perovskite-type CaTiO3 containing 1 K on Ca sites and 1 Ta on Ti sites per 8 formula units (single SQS, zero stress, space group P1) was studied in r2SCAN+rVV10 (remark: not checked against measurements), where its average length of the bonds to tantalum equals 1.975 angstrom, its shortest Ta bond length equals 1.955 angstrom, its Ta-site ECoN equals 6, its maximum displacement d_max of Ta from its ideal site equals 0.05 angstrom and its maximum displacement d_max of O from its ideal site equals 0.49 angstrom.